Cd2SSe (space group P3m1), +2.4% biaxial strain in the (10-10) plane; PET-OMat-S (machine-learned potential); energy relative to the unstrained cell 7.047 meV/atom; mean in-plane stress, positive in tension 1.666 GPa
CoNiAl (space group P3m1), -2.25% biaxial strain in the (10-10) plane; MACE-MPA-0 (machine-learned potential); energy relative to the unstrained cell 11.07 meV/atom; mean in-plane stress, positive in tension -6.751 GPa
CoNi3Si8 (space group Cmmm), biaxial ε∥ = -0.5%, (001) plane; GFN1-xTB (tight binding); energy relative to the unstrained cell 0.371 meV/atom; mean in-plane stress, positive in tension -0.643 GPa
MoSe2 (molybdenum diselenide), sheet, -0.5% uniaxial strain along the shortest lattice vector; Stillinger-Weber (force field); energy relative to the unstrained cell 0.253 meV/atom; uniaxial stress, positive in tension -0.515 N/m
TiPBr (space group P-6m2), biaxial ε∥ = +1.5%, (0001) plane; rVV10; energy relative to the unstrained cell 4.600 meV/atom; mean in-plane stress, positive in tension 2.041 GPa
rock-salt lead telluride (space group Fm-3m), +2.4% strain along [001], no Poisson relaxation; GFN1-xTB (tight binding); energy relative to the unstrained cell 15.99 meV/atom; uniaxial stress, positive in tension 6.750 GPa
Pb6Sn2Se3Te5 (space group Amm2), (001)-plane biaxial strain: +1%, cell clamped out of plane; DFT (PBEsol); energy relative to the unstrained cell 2.503 meV/atom; mean in-plane stress, positive in tension 1.285 GPa
W3MoO12 (space group Pmm2), +0.75% biaxial strain in the (100) plane; DFT (PBEsol); energy relative to the unstrained cell 0.980 meV/atom; mean in-plane stress, positive in tension 1.735 GPa
2H-copper gallium oxide (space group P63/mmc), biaxial ε∥ = +1%, (11-20) plane; PET-OMAD-S (machine-learned potential); energy relative to the unstrained cell 2.581 meV/atom; mean in-plane stress, positive in tension 3.735 GPa
CuAu-I ordered In0.5Ga0.5As, biaxial ε∥ = -0.75%, (001) plane; SevenNet-l3i5 (machine-learned potential); energy relative to the unstrained cell 0.746 meV/atom; mean in-plane stress, positive in tension -0.602 GPa
α-MoB2 (space group P6/mmm), -3% biaxial strain in the (0001) plane; PET-OMAD-S (machine-learned potential); energy relative to the unstrained cell 20.25 meV/atom; mean in-plane stress, positive in tension -13.78 GPa
ordered CoGe0.25Si0.75 (space group R3), [1-100] axis strained uniaxially by +1%; GFN1-xTB (tight binding); energy relative to the unstrained cell 0.686 meV/atom; uniaxial stress, positive in tension 1.840 GPa
Ba2Zn3As2O2 (space group I4/mmm), (100)-plane biaxial strain: +3%, cell clamped out of plane; PBEsol+D3; energy relative to the unstrained cell 16.58 meV/atom; mean in-plane stress, positive in tension 4.445 GPa
CdZn4S4Se (space group R3m), [11-20] axis strained uniaxially by -2.4%; MACE-MPA-0 (machine-learned potential); energy relative to the unstrained cell 2.920 meV/atom; uniaxial stress, positive in tension -1.786 GPa
CaCl2 (calcium chloride) (space group Fm-3m), shear strain of +2.25% between the [110] and [001] directions; SCAN; energy relative to the unstrained cell -0.329 meV/atom; shear stress 0.137 GPa
LuGaO3 (space group P3m1), -3.6% biaxial strain in the (0001) plane, other dimensions held; RPBE+D3; energy relative to the unstrained cell 40.91 meV/atom; mean in-plane stress, positive in tension -15.16 GPa